formula, space group, experiment, method, remark, result
Eu₂BS₃Br, No. 9, -, "r²SCAN+U, with Eu²⁺ and U = 5 eV", -, bottom of the unoccupied 4f states (r2SCAN+U) 9.9 eV; r2SCAN+U energy of the highest occupied 4f state -0.4 eV
niobium tin carbide MAX phase, -, density 8.4 g/cm³, r2SCAN meta-GGA, -, calculated density 8.25 g/cm³; formation energy ΔEcp relative to the most competing phases -32 meV atom⁻¹; density of states at the Fermi level 0.40 per eV per atom
MoCl₂F, No. 12, -, r²SCAN+rVV10, -, calculated density 3.85 g/cm³; formation energy ΔEcp relative to the most competing phases 49 meV atom⁻¹; cohesive energy 4.04 eV atom⁻¹
TmAu₃, No. 51, -, DFT (PBE), 4f moments left out, net spin moment 0.00 μB/atom